{"formula": "amorphous Ga-Zn oxide (Ga:Zn = 1:5)", "case": "Zn atom (bonded to 4 O; 2.53 Å from the defect) at an O vacancy (charge +2; the missing O was bonded to 4 Zn; nearest metals Zn at 2.1 Å, Zn at 2.4 Å, Zn at 2.5 Å, Zn at 2.5 Å and Zn at 3.0 Å)", "xc": "LAK on r2SCAN geometries", "remark": "such values missed their lab check; a learned potential made the glass", "QCC C_Q for Zn-67 [MHz]": -29.9}
{"formula": "amorphous In-Zn-O with In:Zn = 1:2", "case": "Zn atom (bonded to 5 O at 1.89 to 2.25 Å), defect-free, quenched sample 4", "xc": "DFT (r2SCAN)", "remark": "such values missed their lab check; a learned potential made the glass", "QCC C_Q for Zn-67 [MHz]": -31.8, "quadrupolar asymmetry parameter η_Q": 0.62}
{"formula": "amorphous In-Zn-O with In:Zn = 1:5", "case": "Zn atom (bonded to 5 O; to 4 O without the defect; 3.03 Å from the defect) at interstitial H (charge -1; as a hydroxyl; nearest metals Zn at 2.4 Å, Zn at 2.4 Å, Zn at 2.7 Å, Zn at 2.7 Å and Zn at 3.0 Å)", "xc": "HSE06 on r2SCAN geometries", "remark": "such values missed their lab check; a learned potential made the glass; it may ionize in a larger cell; metals trap two of the electrons, and in HSE06 such forms are almost never as stable as charge +1; includes a lasting rearrangement of the glass; the sign means little, as η is near 1", "QCC C_Q for Zn-67 [MHz]": -12.8}
{"formula": "amorphous mixed oxide of indium, gallium and zinc in the atomic proportions 1:1:4", "case": "Zn atom (bonded to 4 O; 3.24 Å from the defect) at interstitial H (charge -1; as H on metal; nearest metals In at 1.8 Å, In at 2.1 Å, Zn at 2.2 Å, Zn at 2.4 Å and Zn at 3.2 Å)", "xc": "DFT (r2SCAN)", "remark": "such values missed their lab check; a learned potential made the glass; usually not the lowest form at this charge", "QCC C_Q for Zn-67 [MHz]": -17.2, "quadrupolar asymmetry parameter η_Q": 0.35}
{"formula": "amorphous Ga-Zn-O with Ga:Zn = 1:1", "case": "Zn atom (bonded to 5 O at 1.97 to 2.48 Å), defect-free, quenched sample 7", "xc": "DFT (r2SCAN)", "remark": "such values missed their lab check; a learned potential made the glass; the sign means little, as η is near 1", "QCC C_Q for Zn-67 [MHz]": 14.7, "quadrupolar asymmetry parameter η_Q": 0.95}
{"formula": "amorphous Ga-Zn oxide (Ga:Zn = 2:1)", "case": "Zn atom (bonded to 4 O; 3.32 Å from the defect) at an O vacancy with one H 3.4 Å away (charge +1; as H on metal; the missing O was bonded to 2 Ga and 1 Zn; the metals nearest to the vacant site are Ga at 1.7 Å, Ga at 2.0 Å, Zn at 2.1 Å, Ga at 3.3 Å and Zn at 3.4 Å)", "xc": "DFT (r2SCAN)", "remark": "such values missed their lab check; a learned potential made the glass", "QCC C_Q for Zn-67 [MHz]": -16.9, "quadrupolar asymmetry parameter η_Q": 0.47}
{"formula": "amorphous Ga-Zn-O with Ga:Zn = 1:2", "case": "Zn atom (bonded to 4 O at 1.94 to 2.05 Å), defect-free, quenched sample 5", "xc": "DFT (r2SCAN)", "remark": "such values missed their lab check; a learned potential made the glass", "QCC C_Q for Zn-67 [MHz]": 28.8, "quadrupolar asymmetry parameter η_Q": 0.37}
{"formula": "amorphous mixed oxide of indium, gallium and zinc in the atomic proportions 1:3:6", "case": "Zn atom (bonded to 4 O and 1 H; to 4 O without the defect; 1.80 Å from the defect) at an O vacancy with one H 2.5 Å away (charge -1; as H on metal; the missing O was bonded to 1 Ga and 2 Zn; the metals nearest to the vacant site are Zn at 1.3 Å, Ga at 1.7 Å, Ga at 2.8 Å, Zn at 2.9 Å and Zn at 3.4 Å)", "xc": "DFT (r2SCAN)", "remark": "such values missed their lab check; a learned potential made the glass; metals trap two of the electrons, and in HSE06 such forms are almost never as stable as charge +1", "QCC C_Q for Zn-67 [MHz]": -8.6, "quadrupolar asymmetry parameter η_Q": 0.83}
{"formula": "a-InGaZnO4 model prepared by cooling at 270 K/ps", "case": "Zn atom (bonded to 4 O; 2.58 Å from the defect) at interstitial H (charge +1; as a hydroxyl; nearest metals Zn at 2.6 Å, In at 2.6 Å, In at 2.7 Å, Zn at 2.9 Å and Ga at 3.2 Å)", "xc": "DFT (r2SCAN)", "remark": "such values missed their lab check; a learned potential made the glass; includes a lasting rearrangement of the glass", "QCC C_Q for Zn-67 [MHz]": -13.3, "quadrupolar asymmetry parameter η_Q": 0.55}